DFT results

the Si adatom on Si/W-terminated C11b WSi2(103), ideal cut / PBEsol (remark: not checked against measurements; this ideal face wouldn't be stable in equilibrium; may not be converged with the cell's size) / effective formation energy (against the bulk, stoichiometric crystal at 300 °C) -0.19 eV